Calculated properties

| compound | symmetry | system | theory | volume [Å3/atom] |
|---|---|---|---|---|
| AuVF<sub>6</sub> | R-3, #148 | +1% [0001] uniaxial strain | MACE-MPA-0 (machine-learned potential) | 16.5 |